formula & symmetry & system & theory & remark & isotropic hyperfine parameter a for ⁴⁷Ti [MHz] & axial component of the ⁴⁷Ti hyperfine tensor, (A∥ − a_iso)/2 [MHz] \\
\hline
beta-gallium oxide & - & Ti substituting for Ga complexed with Be substituting for Ga, charge +1, spin 1/2, on the Ga site with 4 O at a mean 1.84 Å and the Ga site with 6 O at a mean 2.00 Å, about Cs symmetry, nucleus: Ti with 6 O at 1.87 to 2.10 Å, part of the defect, 3.51 Å from the atom with the most spin & DFT-HSE06 & transition-metal guests' couplings missed their lab check & 0.04 & -0.10 \\
rutile titanium dioxide & P42/mnm, no. 136 & Ru substituting for Ti, charge +3, spin 1/2, about Cs symmetry, nucleus: Ti with 6 O at 1.88 to 2.14 Å, 3.68 Å from the atom with the most spin, mean of 4 alike & PBEsol on HSE06 geometries & hardly checked against measurements for such a metal & -2.34 & -0.31 \\